zinc-blende ZnS [F-43m], Sn on S's site; G₀W₀@r2SCAN + r2SCAN relaxation energies (remark: the host's gap may be too narrow; not converged with the cell's size; not checked against measurements); double acceptor level (2-/-) above Ev 3.34 eV